Simulation summary

Calculations on the reaction HfCl4 → HfCl3* + Cl* at a full inhibitor layer of aniline (bound by aniline → C6H6N* + H*; 2.7 per nm²), less one molecule per cell, on clean amorphous Al2O3 (in-plane cell area 1.11 nm²) with r2SCAN+rVV10 (remark: one patch of a glass that a learned potential made) yield a Bader charge of the reacting O atom at the transition state of -1.56 e, a Bader charge of the reacting Al atom at the transition state of 2.58 e, a Bader charge of the reacting Hf atom at the transition state of 2.48 e and a Bader charge of the reacting Cl atom at the transition state of -0.84 e.

Calculations on the reaction Hf(NMe2)4 → HfC8H24N4(H)* (in which the surface's O-H bond parts, with what it took from the surface in brackets; Hf(NMe2)4 = tetrakis(dimethylamido)hafnium) at a full inhibitor layer of butyl(dimethylamino)dimethylsilane (bound by SiMe2(nBu)(NMe2) + H* → SiC6H15* + C2H7N; 2.5 per nm²), less one molecule per cell, on amorphous HfO2 with 6.7 OH per nm² (1.19 nm² cell) with r2SCAN+rVV10 (remark: one patch of a glass that a learned potential made) yield a Bader charge of the reacting O atom at the transition state of -1.33 e, a Bader charge of the reacting H atom at the transition state of 0.55 e and a Bader charge of the reacting N atom at the transition state of -1.26 e.